First-principles data

Al2Si7C7N2 (Pmn21, No. 31) was studied in HSE, where its calculated Eg^dir equals 2.28 eV.
copper tantalum oxide (CuTa2O6) (P21/c, No. 14) was studied in r²SCAN, where its V/N equals 11.4 Å^3/atom.